Simulation summary

Hf2PtS4Se2 [#156] was studied in mBEEF (remark: doubtful: it includes the strain energy of another functional's geometry), where its E_f equals -1.21 eV per atom.

MgCdGe2Bi4 [#82] was studied in optB88-vdW (remark: doubtful: it includes the strain energy of another functional's geometry), where its E_f equals 0.12 eV per atom.

Within r2SCAN meta-GGA, sodium hexafluorohafnate(IV) (Na2HfF6) [#189] is found to have an E_f of -3.64 eV per atom.

RbRhTe2 [#164] was studied in GGA-PBEsol, where its E_f equals -0.61 eV per atom.

YScPdCu [#216] was studied in SevenNet-0 (machine-learned potential), where its E_f equals -0.57 eV per atom.

Within PET-OMat-S (machine-learned potential), Ni5CuAl4 [#123] is found to have an E_f of -0.53 eV per atom.

Within GGA-PBEsol, SrAg2Se2 [#139] is found to have an E_f of -0.81 eV per atom.

Hf2Ta2C3 [I4/mmm] was studied in HSE06 hybrid DFT (remark: doubtful: it includes the strain energy of another functional's geometry), where its E_f equals -0.75 eV per atom.

Within PET-OMAD-S (machine-learned potential), PdRh2Al3 [P-3m1] is found to have an E_f of -0.99 eV per atom.

Within GGA-PBEsol, LaCuAlSi2 [#119] is found to have an E_f of -0.53 eV per atom.

Within HSE06 hybrid DFT, Sr2ZnI6 [C2/m] (remark: doubtful: it includes the strain energy of another functional's geometry) is found to have an E_f of -1.50 eV per atom.

rubidium aluminate (RbAlO2) [#122] was studied in r2SCAN meta-GGA, where its E_f equals -2.79 eV per atom.

Within MACE-MPA-0 (machine-learned potential), Sc2NiPd [P4/mmm] is found to have an E_f of -0.70 eV per atom.

Within rev-vdW-DF2, LaMoN3 [Ama2] (remark: doubtful: it includes the strain energy of another functional's geometry) is found to have an E_f of -1.05 eV per atom.

Within LAK, Ga7Al [#225] is found to have an E_f of 0.19 eV per atom.

Sr5MgS6 [#12] was studied in PBEsol+D3(BJ) (remark: doubtful: it includes the strain energy of another functional's geometry), where its E_f equals -2.18 eV per atom.

MgYSn2 [#123] was studied in r2SCAN-L, where its E_f equals -0.46 eV per atom.

Within PET-OMat-S (machine-learned potential), Na4KI5 [#71] is found to have an E_f of -1.41 eV per atom.

Within DFT-LDA, zirconium sulfocarbide MAX phase is found to have an E_f of -1.56 eV per atom.

MgSnSe2 [#166] was studied in r2SCAN meta-GGA, where its E_f equals -0.87 eV per atom.

NaLiS2 [#187] was studied in SevenNet-l3i5 (machine-learned potential), where its E_f equals -0.80 eV per atom.

Within rVV10, SnGe3Se2STe [Pm] is found to have an E_f of -0.26 eV per atom.

Within GGA-PBEsol, La2CdO2 [#139] is found to have an E_f of -2.39 eV per atom.

Within r2SCAN meta-GGA, K2MgGeSe4 [#121] is found to have an E_f of -1.14 eV per atom.